First-principles data

1. YInO₃(112̄0) [P6₃cm] on SiGe(110) [F4̄3m]: r²SCAN+rVV10 with HSE06 band edges E_v(film) - E_v(substrate) -2.56 eV, E_c(film) - E_c(substrate) 0.00755 eV
2. LiNb₂O₅ (Cmcm): DFT-r2SCAN bulk modulus K 133 GPa